formula  case  functional  remark  result
free-standing ZrO2 slab (parent phase: polar orthorhombic Pca21, orientation: (010), cation layers: 6)  2×1 surface supercell, polar axis c, bare, 1 Si on the Zr sublattice per 54 Å² cell, dopants in the outermost cation layer  PBEsol on r²SCAN+rVV10 geometries  not checked against measurements  solution energy (taking up α-cristobalite and giving off monoclinic ZrO2) -0.173 eV per Si; change on doping in the vacuum-level step (face near the dopants minus far face) -0.10 eV
free-standing HfO2 slab (parent phase: polar orthorhombic Pca21, orientation: (010), cation layers: 6)  polar axis c, 2×1 cell, bare, doped with 1 Si for Hf per 53 Å² cell, dopants in the outermost cation layer at the face with the higher vacuum level before doping  r²SCAN on r²SCAN+rVV10 geometries  not checked against measurements  solution energy (taking up α-cristobalite and giving off monoclinic HfO2) -0.311 eV per Si; change on doping in the vacuum-level step (face with the higher vacuum level before doping minus face with the lower vacuum level before doping) -0.17 eV